- orthorhombic MnPBr (Pca2_1), (100) facet, 5.8 Å thick: LDA (remark: not the ground state) highest spin magnetic moment among all atomic sites 3.155 Bohr magnetons
- Heusler Ni2MnSn, (110) facet, 4.3 Å thick: PBE density of states N(E) averaged over approximately EF ± 0.2 eV 0.792 states/eV per atom, DOS spin polarization near EF -17.38 %, highest spin magnetic moment among all atomic sites 3.699 Bohr magnetons
- monoclinic WMoS3Te (Pm), freestanding sheet, thickness of 2 layers: LDA (remark: doubtful) ionisation energy 6.06 eV
- GaTe, sheet: AM05 EA 3.61 eV
- Ge4Si3 (R3m), neutral Ge vacancy (site 1 of 8), 42-atom cell, Ge-rich: SevenNet-0 (machine-learned potential) defect formation energy 1.58 eV
- tetragonal TiTaNbC3 (I4mm), V_C^0 (next to 1 Nb, 1 Ta and 4 Ti), calculated in a cell of 30 atoms: LDA density of states N(E) averaged over approximately EF ± 0.4 eV 0.327 states/eV per atom
- omega-titanium, Ti_i^0, 36-atom cell, chemical potentials of the pure elements: PBEsol defect formation energy 3.89 eV
- YCI, Br_I in a sheet, substituted fraction x = 1/8: AM05 (remark: doubtful: it includes the strain energy of another functional's geometry) substitution energy -0.57 eV